crystal; symmetry; system; theory; result
Pt4Cu4Be8H; P4mm; spin-unpolarized; DFT-r2SCAN; "ρ_calc 10.61 g/cm3; E_coh 4.55 eV/atom; N(E_F) 0.294 per eV per atom"
Rh2Ge3Te3; P1; -; r²SCAN+rVV10; "ρ_calc 7.44 g/cm3; E_compound − E_competing phases 47 meV/atom; E_coh 4.30 eV/atom"
Li2Mg5Ga4Te12; P1; -; DFT-r2SCAN; "ρ_calc 4.12 g/cm3; E_compound − E_competing phases 48 meV/atom; E_coh 2.95 eV/atom"
LuSiBO5; P21/c; -; DFT-r2SCAN; "ρ_calc 5.93 g/cm3; E_compound − E_competing phases 74 meV/atom; E_coh 6.82 eV/atom"
Fe5Co6Ga; Immm; -; DFT-r2SCAN; "ρ_calc 8.47 g/cm3; E_compound − E_competing phases 0 meV/atom; E_coh 4.78 eV/atom; N(E_F) 0.18 per eV per atom"
Hf2ON2; P1; -; DFT-r2SCAN; "ρ_calc 10.49 g/cm3; E_compound − E_competing phases -3 meV/atom; E_coh 7.50 eV/atom"
NiIn; C2/m; -; DFT-r2SCAN; "ρ_calc 8.77 g/cm3; E_compound − E_competing phases 63 meV/atom; E_coh 3.68 eV/atom; N(E_F) 0.42 per eV per atom"
Sr2ZrTiO6; P21/c; -; DFT-r2SCAN; "ρ_calc 5.28 g/cm3; E_compound − E_competing phases 13 meV/atom; E_coh 6.61 eV/atom"
CsScTe3; Cc; -; r²SCAN+rVV10; "ρ_calc 4.45 g/cm3; E_coh 3.59 eV/atom"
Pt5Ge; P-3m1; -; r²SCAN+rVV10; "ρ_calc 19.21 g/cm3; E_coh 5.87 eV/atom; N(E_F) 0.833 per eV per atom"
SrCaZnBi2; Cmc21; -; r²SCAN+rVV10; "ρ_calc 6.59 g/cm3; E_compound − E_competing phases -17 meV/atom; E_coh 3.02 eV/atom"
Mg5ZnO6; C2/m; -; DFT-r2SCAN; "ρ_calc 4.20 g/cm3; E_compound − E_competing phases 14 meV/atom; E_coh 5.00 eV/atom"
LaRhPdP; Cmcm; -; DFT-PBEsol; "ρ_calc 8.60 g/cm3; E_compound − E_competing phases 15 meV/atom; N(E_F) 0.67 per eV per atom"
BaIrGe3; P4/nmm; -; DFT-r2SCAN; "ρ_calc 8.46 g/cm3; E_compound − E_competing phases 108 meV/atom; E_coh 4.61 eV/atom; N(E_F) 0.40 per eV per atom"
GeSbTe3; R3m; -; r²SCAN+rVV10; "ρ_calc 6.38 g/cm3; E_compound − E_competing phases 44 meV/atom; E_coh 2.94 eV/atom; N(E_F) 0.52 per eV per atom"
BiGaS3; Pcca; -; r²SCAN+rVV10; "ρ_calc 5.13 g/cm3; E_coh 3.50 eV/atom"